First-principles data

When Ti6InSb (P-6m2) (at 7.5 GPa) is calculated with DFT-PBE, the mean atomic volume is 16.9 Å³/atom.
We ran revTPSS on tetragonal In2AlAs3 (I-4m2) and found that its mean atomic volume is 26.5 Å³/atom.